alpha-quartz SiO$_2$ (P3$_2$21), Pt$_{\mathrm{Si}}$ center, charge 0, spin 1, about C2 symmetry, nucleus: Si with 4 O at 1.60 to 1.62 Å, 3.3 Å from the atom with the most spin, mean of 2 alike
functional: HSE06
remark: the isotropic part lacks core polarization
²⁹Si HFC A$_{xx}$ (principal value of smallest magnitude): 2.71 MHz
median-magnitude eigenvalue of A(²⁹Si): 3.85 MHz
²⁹Si HF tensor principal value A$_{ii}$ (largest in magnitude): 4.36 MHz

fluorinated monoclinic ZrO2(-111), with 18.0 F per nm², reaction Zr* + F* + SiH4(g) → ZrH* + SiH3F(g) at a top Zr atom (originally bonded to already come out onto the surface, 6.4 Å from its site, and has 6 F), in a rebuilt form of the surface, 1.33 nm² cell
functional: ωB97M-V//r2SCAN+rVV10
remark: not checked against measurements; includes a rearrangement of the surface; the surface has many rebuilt forms, and lower ones may exist; the surface is metastable, as it has a lower form
reaction energy ΔE for taking up the ligand: 0.93 eV